{"compound": "MgBeMnO4", "space_group": "Pnma", "method": "r2SCAN+U", "calculated band gap [eV]": 2.46}
{"compound": "beryllium carbonate", "space_group": "#91", "method": "r²SCAN", "electronic permittivity by r2SCAN": 2.40}